Formula  Symmetry  Case  Method  Result
intermetallic ZrCoZn  No. 189  -  PBEsol  unit-cell edge length a 6.776 Å; unit-cell parameter c 3.364 Å; mass per unit volume 8.027 g/cm3; mean nearest-neighbour distance 2.531 Å; Zn–neighbour distance averaged over the 12 closest atoms 2.785 Å
2H-MoSe₂  No. 194  substitutional Pt impurity at the Mo site (PtMo), substituted fraction x = 1/8  r2SCAN+rVV10  unit-cell edge length a 3.313 Å; unit-cell parameter c 13.09 Å; average distance from the dopant site to its 6 nearest neighbors 2.551 Å; per-atom volume change ΔV/V_0 1.801 %
rubidium gold carbide (RbAuC₂)  No. 123  -  r2SCAN  unit-cell edge length a 4.493 Å; unit-cell parameter c 5.192 Å
TiAg3Zn12  P4/mmm  Au substituting for Ag (site 1 of 2), 1 in 6  r2SCAN  unit-cell edge length a 4.012 Å; unit-cell parameter c 14.72 Å; average distance from the dopant site to its 12 nearest neighbors 2.762 Å; per-atom volume change ΔV/V_0 0.054 %